Calculated properties

Q: What does N12 give for HfTiS6 (Pm) (remark: doubtful: it includes the strain energy of another functional's geometry)?
A: The HfS3–TiS3 mixing energy (P21/m endmembers as reference) is 10.18 meV atom⁻¹.